Within r²SCAN, Al₄Co₂HfSc (No. 38) is found to have a volume-normalised absorption cross-section of a small spherical particle in water over 400–700 nm of 16 μm²/μm³ and a volume-normalised absorption cross-section of a small spherical particle in water over 700–1350 nm of 5.4 μm²/μm³. AgBa₂Ga (No. 123) was studied in r²SCAN, where its volume-normalised absorption cross-section of a small spherical particle in water over 400–700 nm equals 31 μm²/μm³ and its volume-normalised absorption cross-section of a small spherical particle in water over 700–1350 nm equals 7.2 μm²/μm³. Within r²SCAN, InN₂Sc₄Si (No. 187) is found to have a volume-normalised absorption cross-section of a small spherical particle in water over 400–700 nm of 21 μm²/μm³ and a volume-normalised absorption cross-section of a small spherical particle in water over 700–1350 nm of 4.9 μm²/μm³. Hf₃Ni₄P₄ (No. 71) was studied in r²SCAN, where its volume-normalised absorption cross-section of a small spherical particle in water over 400–700 nm equals 14 μm²/μm³ and its volume-normalised absorption cross-section of a small spherical particle in water over 700–1350 nm equals 5.3 μm²/μm³. AlSc (No. 55) was studied in r²SCAN, where its volume-normalised absorption cross-section of a small spherical particle in water over 400–700 nm equals 15 μm²/μm³ and its volume-normalised absorption cross-section of a small spherical particle in water over 700–1350 nm equals 4.6 μm²/μm³. Rh₄VZn₃ (No. 47) was studied in r²SCAN, where its volume-normalised absorption cross-section of a small spherical particle in water over 400–700 nm equals 11 μm²/μm³ and its volume-normalised absorption cross-section of a small spherical particle in water over 700–1350 nm equals 3.5 μm²/μm³. Co₅V₃ (No. 65) was studied in r²SCAN, where its volume-normalised absorption cross-section of a small spherical particle in water over 400–700 nm equals 8.3 μm²/μm³ and its volume-normalised absorption cross-section of a small spherical particle in water over 700–1350 nm equals 3.4 μm²/μm³. CuNi₂Zr₂ (No. 71) was studied in r²SCAN, where its volume-normalised absorption cross-section of a small spherical particle in water over 400–700 nm equals 14 μm²/μm³ and its volume-normalised absorption cross-section of a small spherical particle in water over 700–1350 nm equals 4.6 μm²/μm³. Within r2SCAN+rVV10, Eu₂S₄Sn (No. 55) is found to have a volume-normalised absorption cross-section of a small spherical particle in water over 400–700 nm of 5.3 μm²/μm³ and a volume-normalised absorption cross-section of a small spherical particle in water over 700–1350 nm of 6.7 μm²/μm³. AgBr₃Li (No. 9) was studied in r2SCAN+rVV10, where its volume-normalised absorption cross-section of a small spherical particle in water over 400–700 nm equals 20 μm²/μm³ and its volume-normalised absorption cross-section of a small spherical particle in water over 700–1350 nm equals 17 μm²/μm³. Within r²SCAN, CuPd₆W (No. 123) is found to have a volume-normalised absorption cross-section of a small spherical particle in water over 400–700 nm of 8.8 μm²/μm³ and a volume-normalised absorption cross-section of a small spherical particle in water over 700–1350 nm of 2.4 μm²/μm³. Within r²SCAN, TiTa2Nb2 (C2/m) is found to have a volume-normalised absorption cross-section of a small spherical particle in water over 400–700 nm of 16 μm²/μm³ and a volume-normalised absorption cross-section of a small spherical particle in water over 700–1350 nm of 3.6 μm²/μm³. HfNZr₃ (No. 221) was studied in r²SCAN, where its volume-normalised absorption cross-section of a small spherical particle in water over 400–700 nm equals 14 μm²/μm³ and its volume-normalised absorption cross-section of a small spherical particle in water over 700–1350 nm equals 5.6 μm²/μm³. Within r²SCAN, Ga₂Mg₂Ni₃ (No. 166) is found to have a volume-normalised absorption cross-section of a small spherical particle in water over 400–700 nm of 22 μm²/μm³ and a volume-normalised absorption cross-section of a small spherical particle in water over 700–1350 nm of 5.5 μm²/μm³. Within r²SCAN, NV₈ (No. 136) is found to have a volume-normalised absorption cross-section of a small spherical particle in water over 400–700 nm of 10 μm²/μm³ and a volume-normalised absorption cross-section of a small spherical particle in water over 700–1350 nm of 4.2 μm²/μm³. Within r²SCAN, Ba2Pd2Al3 (C2/m) is found to have a volume-normalised absorption cross-section of a small spherical particle in water over 400–700 nm of 24 μm²/μm³ and a volume-normalised absorption cross-section of a small spherical particle in water over 700–1350 nm of 7.4 μm²/μm³. Fe₅Nb (No. 216) was studied in r²SCAN, where its volume-normalised absorption cross-section of a small spherical particle in water over 400–700 nm equals 12 μm²/μm³ and its volume-normalised absorption cross-section of a small spherical particle in water over 700–1350 nm equals 3.4 μm²/μm³. Within r²SCAN, MgZn2Ga3 (R-3m) is found to have a volume-normalised absorption cross-section of a small spherical particle in water over 400–700 nm of 5.4 μm²/μm³ and a volume-normalised absorption cross-section of a small spherical particle in water over 700–1350 nm of 1.4 μm²/μm³. CaY5As6 (C2/m) was studied in r2SCAN+rVV10, where its volume-normalised absorption cross-section of a small spherical particle in water over 400–700 nm equals 15 μm²/μm³ and its volume-normalised absorption cross-section of a small spherical particle in water over 700–1350 nm equals 8.4 μm²/μm³. AgGeTm (No. 189) was studied in r²SCAN, where its volume-normalised absorption cross-section of a small spherical particle in water over 400–700 nm equals 11 μm²/μm³ and its volume-normalised absorption cross-section of a small spherical particle in water over 700–1350 nm equals 3.6 μm²/μm³. Ru₅Y₆Zn (No. 71) was studied in r²SCAN, where its volume-normalised absorption cross-section of a small spherical particle in water over 400–700 nm equals 20 μm²/μm³ and its volume-normalised absorption cross-section of a small spherical particle in water over 700–1350 nm equals 5.6 μm²/μm³. Within r²SCAN, Ir₂Zn₅ (No. 15) is found to have a volume-normalised absorption cross-section of a small spherical particle in water over 400–700 nm of 17 μm²/μm³ and a volume-normalised absorption cross-section of a small spherical particle in water over 700–1350 nm of 4.9 μm²/μm³. Within r²SCAN, B₃GeNi₁₀ (No. 225) is found to have a volume-normalised absorption cross-section of a small spherical particle in water over 400–700 nm of 15 μm²/μm³ and a volume-normalised absorption cross-section of a small spherical particle in water over 700–1350 nm of 4.7 μm²/μm³. AuPd₅Si (No. 123) was studied in r²SCAN, where its volume-normalised absorption cross-section of a small spherical particle in water over 400–700 nm equals 19 μm²/μm³ and its volume-normalised absorption cross-section of a small spherical particle in water over 700–1350 nm equals 5.2 μm²/μm³. Cu2Au5Zn2 (C2/m) was studied in r²SCAN, where its volume-normalised absorption cross-section of a small spherical particle in water over 400–700 nm equals 23 μm²/μm³ and its volume-normalised absorption cross-section of a small spherical particle in water over 700–1350 nm equals 2.0 μm²/μm³. Within r²SCAN, Co₄Hf₅ (No. 12) is found to have a volume-normalised absorption cross-section of a small spherical particle in water over 400–700 nm of 13 μm²/μm³ and a volume-normalised absorption cross-section of a small spherical particle in water over 700–1350 nm of 4.2 μm²/μm³. Al₂Cu₉La (No. 141) was studied in r²SCAN, where its volume-normalised absorption cross-section of a small spherical particle in water over 400–700 nm equals 23 μm²/μm³ and its volume-normalised absorption cross-section of a small spherical particle in water over 700–1350 nm equals 2.8 μm²/μm³. Au₄In₃Y₂ (No. 164) was studied in r²SCAN, where its volume-normalised absorption cross-section of a small spherical particle in water over 400–700 nm equals 19 μm²/μm³ and its volume-normalised absorption cross-section of a small spherical particle in water over 700–1350 nm equals 2.7 μm²/μm³. Within r²SCAN, Ag₄CaY₃ (No. 123) is found to have a volume-normalised absorption cross-section of a small spherical particle in water over 400–700 nm of 38 μm²/μm³ and a volume-normalised absorption cross-section of a small spherical particle in water over 700–1350 nm of 6.4 μm²/μm³. TaRu2Be (Fm-3m) was studied in r²SCAN, where its volume-normalised absorption cross-section of a small spherical particle in water over 400–700 nm equals 7.8 μm²/μm³ and its volume-normalised absorption cross-section of a small spherical particle in water over 700–1350 nm equals 7.2 μm²/μm³. Within r²SCAN, AlAuCu₂Sc₄ (No. 166) is found to have a volume-normalised absorption cross-section of a small spherical particle in water over 400–700 nm of 21 μm²/μm³ and a volume-normalised absorption cross-section of a small spherical particle in water over 700–1350 nm of 8.7 μm²/μm³. La₂Pd₃Sn₄Zn (No. 115) was studied in r²SCAN, where its volume-normalised absorption cross-section of a small spherical particle in water over 400–700 nm equals 19 μm²/μm³ and its volume-normalised absorption cross-section of a small spherical particle in water over 700–1350 nm equals 7.7 μm²/μm³.